DFT results

At the r2SCAN level, an O atom (bonded to 2 Ga and 1 Zn; 3.10 Å from the defect) at interstitial H (charge -1; as a hydroxyl; nearest metals Ga at 2.4 Å, Zn at 2.7 Å, In at 2.7 Å, Ga at 2.9 Å and Ga at 3.0 Å) in amorphous InGaZnO4 (a-InGaZnO4) (remark: such values missed their lab check; a learned potential made the glass; metals trap two of the electrons, and in HSE06 such forms are almost never as stable as charge +1; includes a lasting rearrangement of the glass) shows a ¹⁷O quadrupolar coupling constant C_Q of 5.95 MHz and a η (EFG) of 0.47.